[RPBE//rev-vdW-DF2] bond scission of adsorbed BH2 that gives BH* and H* on rhodium (111) (remark: not checked against measurements): reaction energy (each species adsorbed separately) = -0.15 eV
[HSE06-D3(BJ)//r2SCAN+rVV10] Si(111) whose top-layer Si atoms each carry one Cl, etch step (*Si)SiCl3 → *SiCl + SiCl2(g) (SiCl2 leaving; once the site has reacted with 2 HCl), 1.15 nm² surface cell (remark: r2SCAN+rVV10 missed its lab check on desorption; includes the strain of a crowded layer): reaction energy (to the separated products) = 0.55 eV, desorption energy of the gaseous product = 0.42 eV
[DFT-r2SCAN] amorphous In-Ga oxide (In:Ga = 1:2), Ga atom (bonded to 4 O; 3.84 Å from the defect) at an O vacancy holding one H (charge -1; as H on metal; the missing O was bonded to 4 In; nearest metals In at 2.0 Å, In at 2.1 Å, In at 2.2 Å, In at 2.8 Å and Ga at 3.3 Å) (remark: not checked against measurements; a learned potential made the glass; metals trap two of the electrons, and in HSE06 such forms are almost never as stable as charge +1; without the cell's charged background, about 0.2 eV higher per unit of positive charge; with the core hole its sign may differ): initial-state Ga 1s binding-energy shift (relative to its element's mean in the defect-free film) = -0.10 eV, initial-state Ga 1s binding-energy shift (relative to the same atom without the defect) = -0.13 eV
[PBE0-D3(BJ)//ωB97X-D3(BJ)] AlH2(C2H4)⁻ formation by electron attachment to gas-phase AlH3(C2H4) with loss of a neutral hydrogen atom (remark: not checked against measurements): thermochemical threshold energy at 0 K = 1.26 eV